Calculated properties

According to MGGAC, Mg5Y (space group R32, rhombohedral) has a density of states within about 0.4 eV of the Fermi energy of 0.475 states/eV per atom.
According to r2SCAN+SOC, an In_Sn center (site 3 of 5) in Sn5Ge9 (space group Imm2, orthorhombic) (1 in every 10 substituted) has a density of states within about 0.4 eV of the Fermi energy of 0.142 states/eV per atom.
At the r²SCAN level, a Pd_Cu center in L12-ordered Au3Cu (1 in every 8 substituted) shows a density of states within about 0.4 eV of the Fermi energy of 0.277 states/eV per atom.
According to GAM, Sc substituting for Y (next to 2 Ir and 4 Te) in Y4IrTe3 (space group Cmmm) (1 in 16) has a density of states within about 0.4 eV of the Fermi energy of 0.594 states/eV per atom.
According to PBEsol, Ba2CuWO6 (space group I4/mmm, tetragonal) (remark: doubtful: the moment doesn't fit the electron count, so bands are partly filled on this k-mesh) has a density of states within about 0.4 eV of the Fermi energy of 0.150 states/eV per atom, a spin polarisation in the vicinity of the Fermi level of -23.22 % and a largest local spin magnetic moment μ_spin of 0.589 μB.
At the HSE06 level, an In_Sn center (site 7 of 8) in ordered Sn0.5Ge0.1875Si0.3125 (space group Pm, monoclinic) (1 in every 16 substituted) shows a density of states within about 0.4 eV of the Fermi energy of 0.091 states/eV per atom.
At the LDA level, a Cd_Mg center (next to 9 Mg and 3 Zr) in Mg3Zr2 (space group R-3m, rhombohedral) (dopant: Cd, 3.7%) shows a density of states within about 0.4 eV of the Fermi energy of 0.770 states/eV per atom.
According to PBEsol, an Ag_Ni center in BaNiSnGe2 (space group I4mm, tetragonal) (1 in every 5 substituted) has a density of states within about 0.4 eV of the Fermi energy of 0.359 states/eV per atom.